{"compound": "aqueous conversion of [Y(C2H6O7P2)(H2O)7]⁺ (capped square antiprismatic, singlet, ligand bound by 2 phosphoryl O, protonated at alcohol O and phosphoryl O ×2) to [Y(C2H6O7P2)(H2O)5]⁺ (capped trigonal prismatic, singlet, ligand bound by 2 phosphoryl O, protonated at alcohol O and phosphoryl O ×2)", "system": "balanced by liquid water; ligand, in any protonation state: 1-hydroxyethane-1,1-diphosphonate", "method": "ωB97M-V/SMD//B3LYP-D4 with no outer waters", "remark": "not checked against measurements", "standard Gibbs energy change at 25 °C [kJ/mol]": -9.3}
{"compound": "α-cristobalite SiO2(101) with 4.9 NH2 per 100 Å²", "system": "etch step (*O)3SiF + H2O(g) → (*O)2SiF(OH) + *OH (H2O breaking the Si-O back bond), periodic slab with a lateral area of 1.63 nm²", "method": "r²SCAN+rVV10", "remark": "this method missed its lab check on barriers; the surface is metastable, as it has a lower form", "activation barrier (from the adsorbed state) [eV]": 1.36, "transition-state energy (relative to the separated reactants) [eV]": 0.84, "reverse barrier [eV]": 1.10}